Calculations on the initial uptake of tricarbonyl(1,3-cyclohexadiene)ruthenium with no inhibitor on clean Ru(0001) vs. AlN(0001) with 75% of the surface Al atoms terminated by NH2 and 25% by NH3 (precursor supplied at 10 Pa) with transition-state theory on optB88-vdW//r2SCAN+rVV10 (no better than guessing on published processes) (remark: r2SCAN+rVV10 missed its lab check on sticking probabilities; first steps on ideal surfaces, not a film's selectivity; this approach missed its lab check on selectivity; uptake on Ru(0001) may be too high) yield a log10 of the uptake rate on Ru(0001) over that on AlN (150 °C) of 20.4, a log10 of the uptake rate on Ru(0001) over that on AlN (250 °C) of 17.3 and a log10 of the uptake rate on Ru(0001) over that on AlN (350 °C) of 15.1.